1. initially bare Si(100), with buckled dimers (p(2×2)), after adsorbing 1.7 Cl per nm², removal of one surface atom as SiCl2(g), 1.18 nm² cell: HSE06//r2SCAN+rVV10 (remark: not checked against measurements; an upper bound) removal energy (at the easiest site found, with any ligands taken from the surface) 5.22 eV